| formula | space group | system | theory | remark | result |
|---|---|---|---|---|---|
| m-ZrO2 | - | Sc-H pair (Sc_Zr–H_i), charge -1, spin 1/2, about C1 symmetry, nucleus: Zr with 7 O at 2.09 to 2.26 Å, 3.35 Å from the atom with the most spin | PBEsol on HSE06 geometries | this charge is never the stable one | local spin population from Voronoi analysis 0.122 electrons |
| hafnium oxide (HfO2) | Pca21, No. 29 | Y-H pair (Y_Hf–H_i), charge -1, spin 1/2, about C1 symmetry, nucleus: Hf with 7 O at 2.03 to 2.26 Å, 4.35 Å from the atom with the most spin | DD-PBE0 on HSE06 geometries | this charge is never the stable one; the electron may be partly the host's own | local spin population from Voronoi analysis 0.006 electrons |
| 4H-SiC | - | substitutional As on the Si site paired with substitutional vanadium on the Si site, 4H polytype, charge +1, spin 1/2, on the hexagonal site of Si and the quasi-cubic site of Si, about Cs symmetry, nucleus: V with 4 C at 1.94 to 2.02 Å, part of the defect and with the most spin | DD-PBE0 on HSE06 geometries | - | local spin population from Voronoi analysis 0.973 electrons |
| ordered Hf0.5Zr0.5O2 | Pc, No. 7 | Al-W pair (Al_Zr–W_Hf), polar orthorhombic phase, Hf and Zr in alternate (001) planes, charge +2, spin 1/2, about C1 symmetry, nucleus: Hf with 7 O at 2.00 to 2.31 Å, 2.28 Å from the atom with the most spin | HSE06 | - | local spin population from Voronoi analysis -0.007 electrons; atomic d spin population ρ_d (PAW sphere) -0.006 electrons |
| gallium phosphide (GaP) | - | S-vacancy pair (S_P–V_Ga), charge -1, spin 1/2, about Cs symmetry, nucleus: P with 3 Ga at 2.33 to 2.37 Å, with the most spin, mean of 2 alike | HSE06 | - | local spin population from Voronoi analysis 0.334 electrons; integrated s spin density inside the atomic PAW sphere 0.025 electrons; N_p↑ − N_p↓ in the atom's PAW sphere 0.178 electrons; atomic d spin population ρ_d (PAW sphere) -0.001 electrons |